Computed values

Formula  System  Functional  Remark  Result
noncrystalline SiO2 surface with 4.1 OH per 100 Å²  etch step (*O)SiF3 + CH3F(g) → *OCH3 + SiF4(g) (CH3F breaking the last Si-O back bond; once the site has reacted with 2 HF), at the Si that starts bonded to F at 1.56, F at 1.57, F at 1.57 and O at 1.60 Å, whose 1.60 Å bond breaks, 1.45 nm² cell  RPBE//r2SCAN+rVV10  not checked against measurements; a better way to the gas may need less; one patch of a glass that a learned potential made; one site of one small amorphous model; the surface is metastable, as it has a lower form  E_des of the gaseous product -0.38 eV
AlN(0001), with three F for every four top Al atoms  etch step *AlF + *N + HF(g) + H2O(g) → *AlF-F + *N-H + H2O(g) (HF splitting its H-F bond over AlF and N, with H2O as the proton's relay), at a site with one N that starts bonded to Al at 1.91, Al at 1.93, Al at 1.94 and Al at 1.95 Å, 1.00 nm² cell  rev-vdW-DF2//r2SCAN+rVV10  not checked against measurements; a better way to the gas may need less; other bonds change too; the polar slab has an unscreened field; the product isn't quite the equation's  E_des of the gaseous product 2.46 eV
W(110) with 0.9×10¹⁴ I/cm² on its terrace  etch step *WI3 + *I → WI4(g) (the W is an adatom, and takes I from the terrace), 1.13 nm² cell  r2SCAN+rVV10  not checked against measurements; the open-shell product is less sure  desorption energy of the gas-phase product from its most stable adsorbed configuration found 7.66 eV
Pt(111) with 0.9×10¹⁴ O/cm² on its terrace  etch step *Pt + *O → PtO(g) (the Pt is an adatom, and takes O from the terrace), 1.07 nm² cell  rev-vdW-DF2//r2SCAN+rVV10  not checked against measurements; its electronic state is in doubt; the open-shell product is less sure; the product is barely a minimum  energy change on desorption of the gaseous product 3.10 eV
Cl-covered Si(001)-2×1  reaction Si2H6(g) + Cl* → SiH3* + SiH3Cl(g) (exchange with a surface group; the two bonds swap partners) at a surface Si atom, 2.36 nm² cell  HSE06-D3(BJ)//r2SCAN+rVV10  not checked against measurements; includes a rearrangement after desorption  ΔE_des of the gaseous product -0.06 eV
Ru(0001) with 1.0 Cl per nm² on its terrace  etch step *Ru + *Cl → RuCl(g) (the Ru is an adatom, and takes Cl from the terrace), 1.01 nm² cell  r2SCAN+rVV10  not checked against measurements; a structure isn't fully relaxed; the open-shell product is less sure  energy change on desorption of the gaseous product 5.25 eV
hydroxylated h-La2O3(0001) with 10.0 OH/nm²  reaction O-H* + Ta(NtBu)(NEt2)3 → O-Ta(NtBu)(NEt2)2* + HNEt2 (first ligand exchange), 1.20 nm² cell  RPBE//r2SCAN+rVV10  not checked against measurements; includes a rearrangement after desorption  ΔE_des of the gaseous product -2.07 eV
InP(001)-2×2:H  reaction In(CH3)3(g) + H* → In(CH3)2* + CH4(g) (exchange with a surface group; the molecule's C atom bonds to the surface group's H atom, and the rest of the molecule stays on the surface) at a surface P atom, one H on each dimer, 1.39 nm² cell  r2SCAN+rVV10  not checked against measurements; includes a rearrangement after desorption  ΔE_des of the gaseous product -0.42 eV
Cl-covered Si(001)-2×1  reaction AsH3(g) + Cl* → AsH2* + HCl(g) (exchange with a surface group; the two bonds swap partners) at a surface Ge atom next to Si, 2.36 nm² cell  r2SCAN+rVV10  not checked against measurements; includes a rearrangement after desorption  energy required to desorb the gaseous product -0.17 eV
H-covered Ge(001)-2×1  reaction H* + H* → H2(g) (recombinative desorption; both atoms leave one Ge atom) with both atoms from the first of two neighbouring top atoms that aren't dimerised (GeH-H and GeH-H), 2.56 nm² cell  r2SCAN+rVV10  not checked against measurements; includes a rearrangement after desorption  ΔE_des of the gaseous product -0.11 eV
Nb(110) with 3.3×10¹⁴ Cl/cm² on its terrace  etch step *NbOCl2 + *Cl → NbOCl3(g) (the Nb is an adatom, and takes Cl from the terrace), 1.23 nm² cell  RPBE//r2SCAN+rVV10  not checked against measurements  energy change on desorption of the gaseous product 2.18 eV; desorption energy of the gas-phase product from its most stable adsorbed configuration found 2.54 eV
F-covered monoclinic ZrO2(-111), 18.0 F atoms/nm²  ligand transfer F* + Hhfac → hfac* + HF, which hands hfac to a top Zr atom (originally bonded to 5 F and 3 O), 1.33 nm² cell  rev-vdW-DF2//r2SCAN+rVV10  not checked against measurements; includes a rearrangement after desorption; the starting site has a lower form; the surface is metastable, as it has a lower form  energy change on desorption of the gaseous product -0.52 eV
Ir(111) with 1.0×10¹⁴ O/cm² on its terrace  etch step *IrO + *O → IrO2(g) (the Ir is an adatom, and takes O from the terrace), 1.02 nm² cell  rev-vdW-DF2//r2SCAN+rVV10  not checked against measurements; a structure isn't fully relaxed; the open-shell product is less sure  desorption energy of the gas-phase product from its most stable adsorbed configuration found 3.99 eV
amorphous Si3N4 with 4.3 F and 4.3 NH per nm²  etch step (*N)2SiF2 + HF(g) + H2O(g) → (*N)SiF3 + *NH + H2O(g) (HF breaking the Si-N back bond, with H2O as the proton's relay; once the site has reacted with 1 HF), at the Si that starts bonded to F at 1.58, F at 1.58, N at 1.72 and N at 1.74 Å, whose 1.72 Å bond breaks, 1.16 nm² cell  RPBE//r2SCAN+rVV10  not checked against measurements; a better way to the gas may need less; its edge-sharing tetrahedra may be unusually reactive; one patch of a glass that a learned potential made; one site of one small amorphous model; the surface is metastable, as it has a lower form  E_des of the gaseous product 0.16 eV
bare rutile TiO2(110)  etch step *Ti + *OH + HBr(g) → *Ti-Br + H2O(g) (HBr turning OH into H2O; once the site has reacted with 1 HBr), 1.15 nm² cell  HSE06-D3(BJ)//r2SCAN+rVV10  not checked against measurements; a better way to the gas may need less; sensitive to the slab's thickness  energy change on desorption of the gaseous product 1.90 eV
clean (0001) facet of α-Al2O3  etch step *OH + *OH → *O + H2O(g) (H2O forming from OH and a neighbouring OH; once the site has reacted with 2 HF), 1.37 nm² cell  ωB97M-V//r2SCAN+rVV10  not checked against measurements; a better way to the gas may need less  energy change on desorption of the gaseous product 1.36 eV
amorphous InGaZnO4 with 6.9 OH per nm²  etch step *In + *OH + HI(g) → *In-I + H2O(g) (HI turning OH into H2O, with its I going to In), 1.16 nm² cell  r2SCAN+rVV10  not checked against measurements; a better way to the gas may need less; one patch of a glass that a learned potential made; the surface is metastable, as it has a lower form  energy change on desorption of the gaseous product 0.55 eV
ZrF4 (β polymorph), (100) surface  ligand transfer F* + BCl3 → Cl* + BFCl2, which hands Cl to a top Zr atom (originally bonded to 6 F; already with 2 Cl in place of as many F), 1.54 nm² cell  RPBE//r2SCAN+rVV10  not checked against measurements; includes a rearrangement after desorption; other bonds change too  energy change on desorption of the gaseous product -1.63 eV
otherwise bare Si(001)-(2×1) with one As atom immediately beneath the site  reaction H* + H* → H2(g) (recombinative desorption) at neighbouring atoms of two dimers in one row (Si-H and Si-H), 2.36 nm² cell  HSE06-D3(BJ)//r2SCAN+rVV10  not checked against measurements; a bare dimer is flat rather than buckled in some state; includes a rearrangement after desorption; its electronic state is in doubt  ΔE_des of the gaseous product -0.21 eV
Mo(110) with 3.6×10¹⁴ F/cm² on its terrace  etch step *MoF3 + *F → MoF4(g) (the Mo is an adatom, and takes F from the terrace), 1.12 nm² cell  rev-vdW-DF2//r2SCAN+rVV10  not checked against measurements; a structure isn't fully relaxed; the open-shell product is less sure  energy change on desorption of the gaseous product 4.02 eV; desorption energy of the gas-phase product from its most stable adsorbed configuration found 4.50 eV
hydroxylated monoclinic-phase HfO2(-111) with a terminal OH density of 2.3 nm⁻², a bridging OH density of 2.3 nm⁻² and 2.3 H2O per nm²  etch step *Hf + *OH + HF(g) → *Hf-F + H2O(g) (HF turning OH into H2O), 1.31 nm² cell  r2SCAN+rVV10  not checked against measurements; a better way to the gas may need less  energy change on desorption of the gaseous product 1.18 eV
uncovered MgO (100) crystal face  etch step *OH + *OH → *O + H2O(g) (H2O forming from OH and a neighbouring OH; once the site has reacted with 2 HF), 1.41 nm² cell  RPBE//r2SCAN+rVV10  not checked against measurements; a better way to the gas may need less  E_des of the gaseous product 0.98 eV